Simulation summary

* Ag-Cu compound AgCu$_8$ [R-3, #148], (10-11) slab, 7.6 Å slab: r2SCAN mean distance to the nearest neighbour 2.469 Å, distance between the film's outermost nuclei 6.799 Å, shortest distance between two atoms 2.395 Å
* Cd$_4$P$_7$Te [P1, #1], far configuration: HSE06 computed widest gap near the Fermi level 0.772 eV, computed gap between filled and empty levels 0.772 eV
* zirconium iridium platinum silicide (Zr$_2$Ir$_3$PtSi$_4$) [C222, #21], Hf$_\text{Zr}$ center, 1 out of 6: r2SCAN substitution energy 0.46 eV
* Ti-Ta-Mo-Rh compound TiTaMoRh [F-43m, #216], (110) slab, 8.8 Å slab: HSE06 work function 4.57 eV
* GaAlB$_2$P$_4$ [Cm, #8], (010) slab, 8.7 Å slab: r2SCAN electron affinity 4.64 eV
* rhombohedral silver fulminate (AgNCO): PBEsol+D3(BJ) computed widest gap near the Fermi level 2.877 eV, computed gap between filled and empty levels 2.877 eV
* zirconium sulfide (Zr$_5$S$_8$) [R-3m, #166], Cl$_\text{S}$ center (4-fold site), 1 out of 32: HISS (remark: doubtful: the cells may differ in a second way, such as a distortion that only some of them made, so their differences needn't come from the stated change) density of states within about 0.4 eV of the Fermi level 0.146 states/eV per atom
* CuCd2GaS4 [Cm], (010) surface, 3.9 Å film: r2SCAN mean distance to the nearest neighbour 2.260 Å, distance between the film's outermost nuclei 3.143 Å, shortest distance between two atoms 2.195 Å
* Mg$_3$BN$_3$ [P6$_3$/m, #176]: PBEsol hole mass (harmonic mean over directions) 1.955 m_e, shear modulus (Hill average) 91.96 GPa, Young's modulus (Hill average) 226.1 GPa, elastic constant C11 288.6 GPa, elastic constant C12 64.73 GPa
* SrMoF6 [Fm-3m]: TM spin polarisation near the Fermi level 100 %, largest spin moment on one atom 1.698 μB
* gallium niobium oxide (GaNbO$_4$) [I4$_1$md, #109], (110) slab, 4.6 Å slab: HSEsol computed smallest direct gap 5.011 eV
* lanthanum bismuth oxide (LaBiO$_4$) [I4$_1$/a, #88]: SevenNet-0 (machine-learned potential) volume 15.4 Å³ per atom
* BeCd$_2$SeTe$_2$ [I-4m2, #119], (100) slab, 6.4 Å slab: rev-vdW-DF2 computed smallest direct gap 1.292 eV
* PtSeTe [P2$_1$/m, #11], (010) slab, 9.8 Å slab: PBEsol mean distance to the nearest neighbour 2.500 Å, distance between the film's outermost nuclei 7.913 Å, shortest distance between two atoms 2.415 Å
* K$_5$PdO$_2$Br [P4/mmm, #123], K$_\text{i}$ (q = 0) center, cell size N$_{atoms}$ = 36: HSE06 computed widest gap near the Fermi level 0.961 eV, computed gap between filled and empty levels 0.345 eV, net spin moment of the cell 1 μB, largest spin moment on one atom 0.017 μB
* C40 VSi$_2$ [P6$_2$22, #180]: r2SCAN lattice constant a 4.534 Å, lattice constant c 6.322 Å, density 4.741 g/cm³, mean distance to the nearest neighbour 2.472 Å, mean distance from Si to its 10 nearest neighbours 2.561 Å [experimental value: a = 4.562 Å (hexagonal), density = 4.71 g/cm³ (CrSi2 type, X-ray density)]